Within PBE+D3(BJ), In_S (q = 0) in In4Se3S (space group P3m1, no. 156) (32-atom cell, from the pure elements) (remark: doubtful) is found to have an E_form of 2.8 eV.

Va_S (q = 0) (site 3 of 3) in TiSnS3Se (space group P3m1, no. 156) (24-atom cell, from the pure elements) was studied in PET-OMat-S+D3(BJ) (machine-learned potential), where its E_form equals 2.4 eV.

A neutral P vacancy in MoPO5 (space group P4/n) (28-atom cell, from the pure elements) was studied in DFT (r2SCAN) (remark: doubtful), where its E_form equals 7.0 eV.

Within DFT (PBE), a neutral In vacancy (site 1 of 3) in In3AlN4 (space group P3m1) (32-atom cell, from the pure elements) is found to have an E_form of 5.8 eV.